Within r2SCAN+rVV10, NH4InBr3 (P-1) is found to have an electrons per atom (filled shells, N 2p) of 4.2, a band centre from the valence band top (filled shells, N 2p) of -9.07 eV, an electrons per atom (filled shells, H 1s) of 0.5, a band centre from the valence band top (filled shells, H 1s) of -9.06 eV, an electrons per atom (filled shells, In 5s) of 1.4 and a band centre from the valence band top (filled shells, In 5s) of -3.41 eV.
Within r2SCAN+U, Pu3NiRb2O12 (P-1, no. 2) is found to have an energy above hull of 82 meV/atom and a density of 6.31 g/cm³.
Within r2SCAN, scandium dioxide (ScO2) (C2/m, no. 12) is found to have a shear modulus of 95.0 GPa, a Young's modulus of 244 GPa, a Poisson ratio of 0.29, a density of 4.04 g/cm³, a hydrostatic bulk modulus of 190 GPa and a universal anisotropy index of 0.54.
Hf2Cu2Be15 (R-3m) was studied in r2SCAN, where its reflectance (450 nm) equals 49 %, its reflectance (550 nm) equals 49 %, its reflectance (633 nm) equals 56 % and its reflectance (650 nm) equals 56 %.